DFT results

With HSE06+SOC, we obtain for holes in orthorhombic silicon phosphide a Seebeck coefficient at 600 K (doping 1e+18 per cm³) of 635 μV/K, a Seebeck coefficient at 600 K (doping 1e+19 per cm³) of 437 μV/K, a Seebeck coefficient at 600 K (doping 1e+20 per cm³) of 245 μV/K and a Seebeck coefficient at 600 K (doping 1e+21 per cm³) of 85 μV/K.